delta′-dititanium nitride (I4$_{1}$/amd, #141), (101) face, t$_{film}$ = 7.4 Å
functional: HISS
work function φ: 2.65 eV

TiRh$_{4}$Al$_{5}$ (P4/mmm, #123), (110) face, t$_{film}$ = 8.3 Å
functional: GGA-PBEsol
work function φ: 4.74 eV

Ir2In3 (P-3m1), (0001) surface, 16.5 Å film
functional: r2SCAN+SOC
work function φ: 4.40 eV

BaMg$_{2}$Au (Cmcm, #63), (001) face, t$_{film}$ = 16.8 Å
functional: r2SCAN+SOC
work function φ: 3.19 eV

CuTiGe (Pnma, #62), (010) face, t$_{film}$ = 5.7 Å
functional: r2SCAN+SOC
work function φ: 4.45 eV

La$_{2}$AlSi (Amm2, #38), (010) face, t$_{film}$ = 11.2 Å
functional: DFT-LDA
work function φ: 3.21 eV

TaMoS2Se2 (P2/m), sheet, 2 layers
functional: HSE06+D3(BJ)
work function φ: 5.69 eV

YHf2Zr3N6 (C2/m), (100) surface, 20.6 Å film
functional: GGA-PBEsol
work function φ: 2.43 eV

CsBiN (C2/m), (010) surface, 8.1 Å film
functional: GGA-PBEsol
work function φ: 2.47 eV

YZn$_{3}$ (Pnma, #62), (001) face, t$_{film}$ = 14.9 Å
functional: BEEF-vdW
work function φ: 3.44 eV

Ca$_{2}$Au$_{2}$Al, film with its surfaces parallel to the (100) planes, ~15 Å thick, indexed on the ordered crystal's axes
functional: HSE
work function φ: 2.70 eV

IrCo2Al4 (R-3m), (0001) surface, 19.4 Å film
functional: GGA-PBEsol
work function φ: 4.55 eV

Hf$_{3}$ZrTiSe$_{10}$, Sb dopant on a Se site (Sb$_{\mathrm{Se}}$) (site 2 of 10) in a sheet, 1-in-20 replacement
functional: HSE
remark: doubtful: a missing or small moment may come from starting with too little spin, or none
work function φ: 5.69 eV

MoPt$_{3}$Pd$_{3}$, film with its surfaces parallel to the (0001) planes, ~9 Å thick, indexed on the ordered crystal's axes
functional: r²SCAN
work function φ: 5.22 eV

MgTiAuAg (F$\bar{4}$3m, #216), (110) face, t$_{film}$ = 11.4 Å
functional: r²SCAN
work function φ: 4.09 eV

AgCu2, (11-20) film, about 8 Å thick ({211} on the underlying cubic axes), with Rh for the outermost Ag
functional: HSE
work function φ: 4.57 eV

TiAg, film with its surfaces parallel to the (101) planes, ~14 Å thick
functional: HSEsol
work function φ: 4.18 eV

HfZrMo (I4mm), (100) surface, 5.0 Å film
functional: HSE
work function φ: 3.36 eV

Zr$_{3}$GeO (Cmcm, #63), (100) face, t$_{film}$ = 7.0 Å
functional: EV93
work function φ: 2.71 eV

La$_{3}$Fe$_{2}$B$_{2}$N$_{3}$ (I4/mmm, #139), (100) face, t$_{film}$ = 7.3 Å
functional: r2SCAN+rVV10
work function φ: 2.71 eV

YSc$_{2}$ZrSb$_{2}$ (I4mm, #107), (100) face, t$_{film}$ = 8.3 Å
functional: DFT-LDA
work function φ: 3.67 eV

Ti$_{2}$VSi$_{3}$ (Amm2, #38), (010) face, t$_{film}$ = 7.5 Å
functional: TASK
work function φ: 4.17 eV

MnFe$_{2}$Co$_{3}$ (Cmmm, #65), (010) face, t$_{film}$ = 8.0 Å
functional: r²SCAN
work function φ: 4.81 eV

Hf$_{2}$PdH$_{2}$ (I4/mmm, #139), (101) face, t$_{film}$ = 6.1 Å
functional: GGA-PBEsol
work function φ: 3.58 eV